Simulation summary

Task: estimate the LDA result for Sn₄C₃Ge [P6₃mc, no. 186].
Answer: energy of formation 0.83 eV/atom

Q: What does MEAM (force field) give for hcp iridium (-2% biaxial strain parallel to (0001))?
A: The energy relative to the unstrained cell is 32.46 meV/atom and the mean in-plane stress, positive in tension is -19.38 GPa.